{"formula": "Cs6OSe2", "sg": "#164", "case": "at 0.5 GPa", "xc": "WC", "volume [Å³ per atom]": 34.9}